1. low-cristobalite SiO2(101) carrying 4.9 single (Q³) SiOH groups per 100 Å², reaction B-O-H* + ZnEt2 → B-O-ZnEt* + C2H6 (next cycle's ligand exchange; following O-H* + BCl3 → O-BCl2* + HCl and then O-BCl2* + H2O → O-BCl(OH)* + HCl and then O-BCl(OH)* + H2O → O-B(OH)2* + HCl; the grafted B is bonded to one O of the surface), in-plane supercell area of 1.63 nm²: HSE06-D3(BJ)//r2SCAN+rVV10 calculated thin-slab Eg including surface states prior to reaction 7.70 eV, E_HOMO (slab, vs. vacuum, before reaction) -8.98 eV, slab LUMO energy relative to vacuum before the reaction step -1.28 eV, calculated thin-slab Eg at the TS including surface states 5.37 eV, calculated E_gap (thin slab, incl. surface states, after reaction, any gas product removed) 5.79 eV, highest occupied orbital energy E_HOMO of the reacted slab (vacuum level at zero, any gaseous product desorbed) -7.15 eV
2. neutral Ge–Si bond hydrolysis in Ge(SiH3)(OH)2–SiH3 (SiGe cluster model) in water, in pure water, 6 extra waters treated explicitly, associative pathway other than the most favorable one found: LC-ωPBE-D3(BJ)/SMD//B3LYP-D4 (remark: this method missed its lab check; the vibrations don't confirm a saddle; ωB97M-V's barriers for Ge and SiGe are far above those from measured etch rates) overall free-energy barrier ΔG‡ (25 °C, largest climb from the reactants or any earlier minimum) 160.7 kJ/mol